Simulation summary

* TaTi₅C₅ (P1̄), neutral Ti vacancy (site 2 of 3), vs. pure elements, 33 atoms/cell: r²SCAN ΔE_f 7.0 eV
* AgY₄ (I4/m), neutral Ag vacancy, Ag-rich case, periodic cell with 25 atoms: MS0 (remark: doubtful: it includes the strain energy of another functional's geometry) ΔE_f 1.6 eV
* ordered Sc₀.₂₅In₀.₂₅Al₀.₅N (P3m1), neutral In vacancy, vs. pure elements, 32 atoms/cell: GGA-PBEsol ΔE_f 6.0 eV
* In3GaAs3Sb (R3m), neutral Ga vacancy, 32-atom cell, from the pure elements: r²SCAN+rVV10 (remark: doubtful) ΔE_f 2.7 eV
* AlAg₆Mg₅ (C2/m), neutral Al-on-Ag antisite defect (next to 6 Ag, 1 Al and 7 Mg), vs. pure elements, 24 atoms/cell: r²SCAN ΔE_f 0.7 eV
* Sn₅In₃ (Pmmm), neutral Sn interstitial, Sn-rich case, periodic cell with 32 atoms: GGA-PBEsol ΔE_f 1.0 eV
* Sn₃ZnPt₄Ca₂ (P4̄m2), neutral Sn vacancy (5-fold site), vs. pure elements, 30 atoms/cell: PET-OMat-S (machine-learned potential) (remark: doubtful: it relaxed to a cell whose proportions differ from the given one's by over 8%) ΔE_f 1.9 eV
* RuTiGe (Pnma), neutral Ru-on-Ti antisite defect, vs. pure elements, 24 atoms/cell: r²SCAN ΔE_f 1.5 eV
* CuPt₄Ca₂Si₃ (P4̄m2), neutral Cu-on-Pt antisite defect (site 3 of 3), vs. pure elements, 30 atoms/cell: PET-OMat-S (machine-learned potential) ΔE_f 1.3 eV
* TaNbMo2S8 (Pmm2), neutral Mo vacancy (site 1 of 2), 24-atom cell, from the pure elements: LDA (remark: doubtful: it includes the strain energy of another functional's geometry) ΔE_f 6.7 eV
* In2Al5P4As3 (R3m), neutral P-on-Al antisite (site 1 of 5), 42-atom cell, from the pure elements: GGA-PBEsol ΔE_f 2.7 eV
* HfNbCN (P3m1), neutral C vacancy (next to 6 Nb), 32-atom cell, from the pure elements: MACE-MPA-0 (machine-learned potential) ΔE_f 0.1 eV
* ordered Hf₀.₅Zr₀.₅TiAs (I4mm), neutral Ti-on-Zr antisite defect, vs. pure elements, 30 atoms/cell: PET-OMat-S (machine-learned potential) ΔE_f 0.6 eV
* ZnMg₅O₆ (P3̄m1), neutral O vacancy (site 1 of 3), vs. pure elements, 48 atoms/cell: SevenNet-l3i5 (machine-learned potential) ΔE_f 7.0 eV
* K₄H₃Cl (Cmmm), neutral K vacancy (next to 1 Cl and 5 H), vs. pure elements, 48 atoms/cell: GGA-PBEsol ΔE_f 3.1 eV
* MoNbO₄ (I4̄m2), neutral Mo vacancy, vs. pure elements, 30 atoms/cell: r²SCAN ΔE_f 0.9 eV